Y2Cr2C3 (C2/m), -1% biaxial strain in the (001) plane | HSE06 | density of states within about 0.2 eV of the Fermi level: 0.382 states/eV per atom | energy relative to the unstrained cell: 2.621 meV/atom | mean in-plane stress, positive in tension: -3.151 GPa